Simulation summary

Task: estimate the PET-MAD-S 1.6 (machine-learned potential) result for PbSnSeTe (space group P4/mmm) (+3% uniaxial strain along [100]).
Answer: energy difference ΔE with respect to the unstrained lattice 3.341 meV per atom and uniaxial stress (+ tensile, − compressive) 1.163 GPa

Task: estimate the PET-OMAD-S (machine-learned potential) result for InAlN2 (space group P3m1) (-3% biaxial strain in the (0001) plane, other dimensions held).
Answer: energy difference ΔE with respect to the unstrained lattice 28.08 meV per atom and mean biaxial stress (tension positive) -12.35 GPa

Task: estimate the SevenNet-0 (machine-learned potential) result for ordered Mg₀.₈Zn₀.₂O (space group R3̄m, No. 166) (-1.5% uniaxial strain along [0001], other dimensions held).
Answer: energy difference ΔE with respect to the unstrained lattice 1.875 meV per atom and uniaxial stress (+ tensile, − compressive) -4.133 GPa

Q: What does LDA give for rutile GeO2 (space group P42/mnm) (+1.6% uniaxial strain along [100])?
A: The energy difference ΔE with respect to the unstrained lattice is 1.271 meV per atom and the uniaxial stress (+ tensile, − compressive) is 2.955 GPa.